DFT results

compound  symmetry  system  functional  remark  result
intermetallic PtAu₄Ag₄  #139  -  GGA-PBEsol  -  density of electronic states g(E) within roughly 0.2 eV on either side of the Fermi level 0.276 states/eV per atom; arithmetic mean of the Voigt and Reuss shear moduli 35.42 GPa; Young's modulus (Voigt–Reuss–Hill average) 98.90 GPa; elastic modulus C11 233.0 GPa; elastic modulus C12 107.7 GPa; elastic modulus C13 139.9 GPa
intermetallic ScZrRuAg  #99  neutral scandium-on-zirconium antisite (ScZr), 32-atom supercell  GGA-PBEsol  -  density of electronic states g(E) within roughly 0.4 eV on either side of the Fermi level 0.767 states/eV per atom
Cu₂SiSe₄(101) surface  #121  d_slab = 18.9 Å  r²SCAN+SOC  doubtful: it includes the strain energy of another functional's geometry  surface energy σ 0.31 J/m2
KCrSeTe(112̄0) surface  #160  d_slab = 3.9 Å  r²SCAN+rVV10  -  maximum local spin moment 3.188 μB
intermetallic HfPtAl  #190  gold substituting for platinum (AuPt) (9-fold site), 1-in-12 replacement  OFR2  doubtful: it includes the strain energy of another functional's geometry  energy of substitution 1.40 eV
intermetallic ScIrRh₆  #225  -  HSE06 hybrid DFT  -  density of electronic states g(E) within roughly 0.4 eV on either side of the Fermi level 0.623 states/eV per atom
HfZr3S8  P2/m  -  r²SCAN+D3(BJ)  -  a-axis lattice constant 8.628 Å; unit-cell edge length b 3.661 Å; cell parameter along the c axis 8.628 Å; crystallographic density Dx 4.331 g/cm3; average distance from each atom to its closest neighbor 2.552 Å; conventional-cell β 94.58 deg
gold bismuth telluride AuBi₂Te  #166  neutral gold-on-bismuth antisite (AuBi), 28-atom supercell  N12  -  density of electronic states g(E) within roughly 0.4 eV on either side of the Fermi level 0.525 states/eV per atom
hafnium tantalum vanadium carbide Hf₂Ta₃VC₆  #12  -  GGA-PBEsol  -  V/N 11.0 A^3/atom
intermetallic RuRh₂CoAl₄  #12  -  PET-OMat-S (machine-learned potential)  -  V/N 13.0 A^3/atom
yttrium bismuth oxide Y₂BiO₂  #139  zirconium substituting for bismuth (ZrBi), 1-in-5 replacement  vdW-DF  doubtful: it includes the strain energy of another functional's geometry  energy of substitution 2.43 eV
lead(IV) sulfide (PbS₂)  #58  (001) slab, d_slab = 10.9 Å  r2SCAN meta-GGA  -  VBM depth below vacuum 4.31 eV